Calculated properties

When the reaction of H3O⁺(aq) with the SiO2 model cluster Si(OH)F2-OSiH3 that hydrolyzes the Si–O bond (no additional explicit H2O molecules, 1 mol/L etchant, associative route) is calculated with LC-ωPBE-D3(BJ)/SMD//B3LYP-D4 (remark: this method missed its lab check; with so few waters the separated reactants lie too high, so the etchant seems too reactive), the Gibbs free energy of association of the separated reactants into the reactant complex at 25 °C is 9.4 kJ mol⁻¹, the ΔG‡(TS1) vs. separated reactants (Si–O formation + H transfer, 25 °C) is 98.0 kJ mol⁻¹, the Gibbs free energy change for forming the intermediate adduct from the separated reactants at 25 °C is 59.3 kJ mol⁻¹, the ΔG(separated reactants → TS2) for Si–O bond cleavage with transfer of hydrogen at 25 °C is 94.2 kJ mol⁻¹ and the G(product complex) − G(separated reactants) at 25 °C is 45.8 kJ mol⁻¹.